Simulation summary

Q: What does OFR2 give for SrCoNi4 (space group P-6m2) (on the lattice of SrPtNi4)?
A: The net magnetic moment μ is 0.62 μB/atom.

Task: estimate the SCAN result for CoIr3Ga4 (space group Im-3m).
Answer: net magnetic moment μ 0.09 μB/atom

Q: What does PBEsol give for tetragonal CoRu3MoTi3 (space group P4mm, no. 99) (+1% biaxial strain parallel to (100))?
A: The net magnetic moment μ is 0.18 μB/atom.

Task: estimate the HSE06 result for Mn4Co8ZnIn3 (space group Pm-3m) (+1% biaxial strain in the (110) plane, other dimensions held).
Answer: net magnetic moment μ 1.78 μB/atom

Task: estimate the optB88-vdW result for tetragonal Fe5Ta4Ti (space group P4/mmm, no. 123).
Answer: net magnetic moment μ 0.35 μB/atom

Task: estimate the vdW-DF-cx result for SrRuO3 (space group Pnma).
Answer: net magnetic moment μ 0.37 μB/atom
Measurements on SrRuO3 (Pnma) find a saturation moment per atom of 0.32 μB (GdFeO3-type orthorhombic perovskite, approximate).

Q: What does OFR2 give for Ni (space group Fm-3m) (+1.5% biaxial strain in the (110) plane, other dimensions held)?
A: The net magnetic moment μ is 0.68 μB/atom.
As measured, unstrained Ni (fcc, Fm-3m) has a saturation moment per atom of 0.61 μB.

Task: estimate the PBE0 result for hexagonal PuNaCO5 (space group P63/mmc, no. 194) (biaxially strained by +3.6% in the (11-20) plane, cell otherwise fixed).
Answer: net magnetic moment μ 0.38 μB/atom